- CH3N(CH2)CH3/CoAl(110) with mixed Al/Co termination: optB88-vdW//rev-vdW-DF2 (remark: the same calculation in rev-vdW-DF2 missed its lab check) ΔEf (vs. CH4(g), NH3(g), H2(g)) 2.02 eV
- Mo in No. 229, (111) cleavage, interlayer spacing 0.91 Å at the cleavage plane: r2SCAN energy per unit area to pull the two half-crystals rigidly apart by 0.15 Å 0.151 J/m2, energy per unit area to pull the two half-crystals rigidly apart by 0.3 Å 0.552 J/m2, energy per unit area to pull the two half-crystals rigidly apart by 0.45 Å 1.094 J/m2, energy per unit area to pull the two half-crystals rigidly apart by 0.6 Å 1.710 J/m2, energy per unit area to pull the two half-crystals rigidly apart by 0.67 Å 2.008 J/m2, energy per unit area to pull the two half-crystals rigidly apart by 0.8 Å 2.558 J/m2
- 180°-twisted HfS2 bilayer with AbC AcB stacking, ε_biaxial = +4%, registry given bottom first, anions in caps: HSE06-D3(BJ) on r2SCAN+rVV10 geometries (remark: not checked against measurements) electrostatic potential jump from the vacuum below to the vacuum above -10.0 mV
- Si(OH)2(CH3)2 + HF → SiF(OH)(CH3)2 + H2O (in water), undissociated species, c = 1 mol/L, pure H2O as implicit solvent only: LC-ωPBE-D3(BJ)/SMD//B3LYP-D4 (remark: checked against only a few measurements; the continuum hydrates HF too weakly) change in Gibbs energy on reaction at 25 °C -41.8 kJ mol⁻¹
- otherwise clean (2×4)-reconstructed (001) surface of InP with mixed dimers, reaction C2H5* + H* → C2H6(g) (recombinative desorption) at the two atoms of one dimer (In-C2H5 and P-H), slab model with a 2.77 nm² lateral cell: transition-state theory on RPBE//r2SCAN+rVV10 (remark: r2SCAN+rVV10 missed its lab check on barriers; a higher saddle may lie on the way; the surface rearranged as it relaxed) log10 of the rate constant in s⁻¹ at 400 °C 1.5, log10 of the rate constant in s⁻¹ at 550 °C 3.5, log10 of the rate constant in s⁻¹ at 700 °C 4.9
- monoclinic P21/c HfO2 co-doped with Al (12.5%) and Ta (12.5%) on the cation sublattice, no applied stress, one SQS realization with cell contents Hf24Al4Ta4O64: r2SCAN+rVV10 Bader charge of Al (average) 2.60 e, Bader charge of Hf (average) 2.72 e, Bader charge of Ta (average) 3.03 e, Bader charge of O (average) -1.37 e
- diamond cubic Si in No. 227, substitutional Y dopant, lowest-energy configuration for each charge state: HSEsol charge-state transition level (+/0) referenced to the VBM 0.26 eV, dε(+1/0)/dP, referenced to the VBM -2 meV/GPa, d[EC − ε(+1/0)]/dP -15 meV/GPa
- gaseous RuI3: PBE0-D3(BJ) shortest Ru–I(ligand) distance from the central Ru 2.487 angstrom, longest center-to-ligand Ru-I distance 2.523 angstrom, IAO atomic charge at the Ru center 0.58 e, Q_Bader(Ru), central atom 0.64 e
- hydroxylated hexagonal La2O3(0001), with 10.0 OH per nm², 1.20 nm² cell: HSE06-D3(BJ)//r2SCAN+rVV10 (remark: the slab has a lower form; the surface has many forms, and lower ones may exist) highest occupied level of the slab relative to vacuum -5.22 eV, energy of the slab's lowest empty electronic level with the vacuum level at zero -0.83 eV
- the gas-phase dissociation CH2=NH → CH2 + NH, parent molecule: methanimine: B2GP-PLYP-D3(BJ)//ωB97X-D3(BJ) (remark: not checked against measurements) bond dissociation energy at 0 K 6.60 eV
- CuAl2 in I4/mcm, C-H pair (interstitial C and interstitial H), θ phase structure, 96-site supercell, 4.55 Å apart, sharing no host neighbours, C beside 4 Al, H beside 2 Al: r2SCAN (remark: not checked against measurements) binding energy Eb (positive values indicate an attractive interaction) 0.024 eV
- interstitial H in amorphous In-Ga-Zn-O with an In:Ga:Zn atomic ratio of 1:3:6, mean across sites: HSE06 (remark: a learned potential made the glass; not checked against measurements; leaves out levels buried in the valence band, so may be too shallow; some of its traps are shallow in r2SCAN, and may ionise in a larger cell) filled Kohn-Sham defect level relative to the conduction band minimum (charge -1, as a hydroxyl beside two trapped electrons) -1.08 eV